## H-covered Cu(110) at a coverage of 1.4 H atoms/nm², starting from the clean surface, removal of one surface atom as CuH(g), 0.72 nm² surface cell
r²SCAN+rVV10 results
remark: not checked against measurements; an upper bound
removal energy (at the easiest site found, with any ligands taken from the surface): 4.16 eV

## initially bare cubic TaN(100), after replacing 1.3 N per nm² by O, removal of one surface atom as NO(g), 0.77 nm² surface cell
RPBE//r²SCAN+rVV10 results
remark: not checked against measurements; a rebuilt layer, which a real surface needn't reach; an upper bound; r2SCAN+rVV10's magnetism here may be an artefact; the starting surface has a lower form
removal energy (at the easiest site found, with any ligands taken from the surface): 6.48 eV

## initially bare Si(100), with buckled dimers (p(2×2)), after adsorbing 1.7 F per nm², removal of one surface atom as SiF2(g), 1.18 nm² cell
rev-vdW-DF2//r²SCAN+rVV10 results
remark: not checked against measurements; an upper bound
removal energy (at the easiest site found, with any ligands taken from the surface): 4.10 eV

## Ni(100) at zero adsorbate coverage, removal of one surface atom as Ni(g), 0.96 nm² surface cell
rev-vdW-DF2//r²SCAN+rVV10 results
remark: not checked against measurements; an upper bound
removal energy (at the easiest site found, with any ligands taken from the surface): 5.43 eV

## H-covered InP(110) at a coverage of 4.1 H atoms/nm², starting from the clean surface, removal of one surface atom as InH3(g), 1.47 nm² surface cell
r²SCAN+rVV10 results
remark: not checked against measurements; an upper bound
removal energy (at the easiest site found, with any ligands taken from the surface): 5.67 eV

## MgO(100), starting from the clean surface, with 0.7 O per nm² each exchanged for 2 F, removal of one surface atom as MgF2(g), 1.41 nm² surface cell
RPBE//r²SCAN+rVV10 results
remark: not checked against measurements; an upper bound
removal energy (at the easiest site found, with any ligands taken from the surface): 5.25 eV

## initially bare bixbyite In2O3(111), after replacing 3.4 O per nm² by 2 F each, removal of one surface atom as InF3(g), 1.78 nm² cell
RPBE//r²SCAN+rVV10 results
remark: not checked against measurements; a rebuilt layer, which a real surface needn't reach; an upper bound
removal energy (at the easiest site found, with any ligands taken from the surface): 3.77 eV

## previously adsorbate-free (110) face of rutile-structure TiO2 in which 2 fluorine atoms take the place of each of 3.5 oxygen atoms per nm², removal of one surface atom as TiF4(g), 1.15 nm² surface cell
HSE06//r²SCAN+rVV10 results
remark: not checked against measurements; an upper bound; sensitive to the slab's thickness
removal energy (at the easiest site found, with any ligands taken from the surface): 2.92 eV